Calculated properties

PBEsol gives TiN (Fm-3m) (cell parameters taken from ZrN) an elastic constant C44 of 128.4 GPa. PET-MAD-S 1.6+D3(BJ) (machine-learned potential) gives ordered RuGe0.75Sn0.25 (R3) an elastic constant C44 of 70.04 GPa. PBEsol predicts that HfNiSi (F-43m) has an elastic constant C44 of 94.65 GPa, a Poisson's ratio (Hill average) of 0.262, a longitudinal speed of sound in a polycrystal of 5.596 km/s, a transverse speed of sound in a polycrystal of 3.177 km/s and an elastic Debye temperature of 420.9 K. MACE-MPA-0 (machine-learned potential) predicts that Sn2Mn5ScC2 (I4/mmm) has an elastic constant C44 of 50.72 GPa. rigid-ion Morse (force field) gives Ba3Zr2SnO9 (P-3m1) an elastic constant C44 of 107.8 GPa, a Poisson's ratio (Hill average) of 0.257, a longitudinal speed of sound in a polycrystal of 6.791 km/s, a transverse speed of sound in a polycrystal of 3.884 km/s and an elastic Debye temperature of 526.6 K. GFN1-xTB (tight binding) predicts that CuAu-ordered GaP0.5As0.5 has an elastic constant C44 of 40.28 GPa, a Poisson's ratio (Hill average) of 0.279, a Vickers hardness (empirical estimate) of 4.931 GPa, a longitudinal speed of sound in a polycrystal of 4.923 km/s, a transverse speed of sound in a polycrystal of 2.727 km/s and an elastic Debye temperature of 317.1 K. PET-OMat-S (machine-learned potential) gives Mg5S3Se2 (R3m) an elastic constant C44 of 14.75 GPa, a Poisson's ratio (Hill average) of 0.345, a longitudinal speed of sound in a polycrystal of 5.358 km/s, a transverse speed of sound in a polycrystal of 2.608 km/s and an elastic Debye temperature of 300.0 K. PET-OMat-S (machine-learned potential) gives ZnS (P42/mnm) an elastic constant C44 of 24.97 GPa and a Poisson's ratio (Hill average) of 0.309. As measured, ZnS (phase not stated) has a Poisson's ratio of 0.3.